First-principles data

Hf(CN2)2 in Pnnm by r2SCAN+rVV10 => formation energy from the elements -0.60 eV per atom
RbCdSb in Pnma by HSE06+D3 => formation energy from the elements -0.47 eV per atom
wadeite-type K₂TiSi₃O₉ by hybrid DFT (HSE06) => formation energy from the elements -2.84 eV per atom; vs expt.: formation enthalpy = -4395.1 kJ/mol (wadeite, 298 K, drop-solution calorimetry)
Ba2GaGe3F2 in P-4m2 by DFT-PBEsol => formation energy from the elements -1.69 eV per atom
CaMgCd₄ in F4̄3m, #216 by DFT (r2SCAN) => formation energy from the elements -0.20 eV per atom
HgSc₂O₄ in Fd3̄m, #227 by hybrid DFT (HSE06) => formation energy from the elements -2.72 eV per atom
RbTl₂Cr₃O₁₂ in C2/m, #12 by r2SCAN+rVV10 => formation energy from the elements -1.65 eV per atom
Bi2SnTe2 in R-3m by DFT (r2SCAN) => formation energy from the elements -0.10 eV per atom
Mo₃Re in Fm3̄m, #225 by DFT (r2SCAN) => formation energy from the elements 0.01 eV per atom
In₄As₂Se₃ in Imm2, #44 by DFT (r2SCAN) => formation energy from the elements -0.55 eV per atom
In2TeSe2 in R-3m by r2SCAN+rVV10 => formation energy from the elements -0.54 eV per atom
LuScAu2Ge2 in P3m1 by DFT (r2SCAN) => formation energy from the elements -0.80 eV per atom
Ti₂BeAl₂ in I4/mmm, #139 by DFT (r2SCAN) => formation energy from the elements -0.17 eV per atom
TlAg₃TiSe₄ in P4̄3m, #215 by r2SCAN+rVV10 => formation energy from the elements -0.54 eV per atom
Sr2GeSe4 in Ama2 by DFT (r2SCAN) => formation energy from the elements -1.51 eV per atom
Li₂CuGaSb₂ in P4̄m2, #115 by hybrid DFT (HSE06) => formation energy from the elements -0.42 eV per atom